[r2SCAN+rVV10] SiMe2(NMe2)2 adsorbed on TiN(111), with a full layer of NH in the places of the next N, adsorbed as the whole molecule, 1.08 per square nanometre (remark: an idealized termination): shortest non-bonded adsorbate H to surface H distance = 2.02 Å, largest Δr(Si–N) upon adsorption = 0.014 Å